Simulation summary

Calculations on the (001) surface of W2MoSi6 (space group C222) (13.2 Å film) with SevenNet-l3i5 (machine-learned potential) yield a specific surface energy of 1.36 J/m^2.
With LDA, we obtain for a (11-20)-oriented surface of TiAlO3 (space group R3c, No. 161) (film 7.4 angstroms in thickness) a specific surface energy of 1.80 J/m^2.
Calculations on the (010) surface of AlB3N2P2 (space group Cm) (6.1 Å film) with MACE-MPA-0 (machine-learned potential) yield a specific surface energy of 0.65 J/m^2.
Calculations on a (11-20)-oriented surface of TlInP2 (space group R3m, No. 160) (film 8.5 angstroms in thickness) with GGA-PBE yield a specific surface energy of 0.47 J/m^2.
With MS2, we obtain for a (11-20)-oriented surface of BAlN2 (space group P3m1, No. 156) (film 5.7 angstroms in thickness) (remark: doubtful: it includes the strain energy of another functional's geometry) a specific surface energy of 0.76 J/m^2.
With PBEsol+D3(BJ), we obtain for a (100)-oriented surface of AgAuTe (space group Cmcm, No. 63) (film 6.6 angstroms in thickness) (remark: doubtful: it includes the strain energy of another functional's geometry) a specific surface energy of 0.69 J/m^2.
With MACE-MPA-0+D3(BJ) (machine-learned potential), we obtain for a (100)-oriented surface of K4IrO4 (space group I4/m, No. 87) (film 15.6 angstroms in thickness) a specific surface energy of 0.67 J/m^2.
With rVV10, we obtain for a (10-10)-oriented surface of wurtzite cadmium selenide (film 7.4 angstroms in thickness) (remark: doubtful: it includes the strain energy of another functional's geometry) a specific surface energy of 0.39 J/m^2.
Calculations on the (110) surface of L10 PtFe (space group P4/mmm) (7.6 Å film) with AM05 (remark: doubtful: it includes the strain energy of another functional's geometry) yield a specific surface energy of 2.73 J/m^2.
With r²SCAN, we obtain for a (11-20)-oriented surface of Ga5P2As3 (space group R3m, No. 160) (film 8.0 angstroms in thickness) (remark: doubtful: it includes the strain energy of another functional's geometry) a specific surface energy of 0.76 J/m^2.
Calculations on a (110)-oriented surface of CoPt2Ni (space group Pmmm, No. 47) (film 4.3 angstroms in thickness) with PET-OMat-S (machine-learned potential) yield a specific surface energy of 1.68 J/m^2.
Calculations on a (10-10)-oriented surface of indium monotelluride (InTe) (space group P63/mmc, No. 194) (film 15.0 angstroms in thickness) with LDA (remark: doubtful: it includes the strain energy of another functional's geometry) yield a specific surface energy of 0.43 J/m^2.